DFT results

| Crystal | Symmetry | Case | Functional | Energy relative to the Cm order [meV/atom] |
|---|---|---|---|---|
| Sc3Al2InN6 | P-1, #2 | P-1 site ordering, fraction of unlike pairs = 36% | PET-OMAD-S (machine-learned potential) | -7.935 |